Simulation summary

Mg3H4Si2O9 in P31m, trigonal, nanosheet, 1 monolayer
functional: SevenNet-l3i5+D3(BJ) (machine-learned potential)
E_form: -2.2 eV/atom

Au4CuGa2(110) surface in Pbam, orthorhombic, t_film = 10.9 Å
functional: r²SCAN+SOC
average DOS within approximately ±0.2 eV of the Fermi level: 0.300 states/eV per atom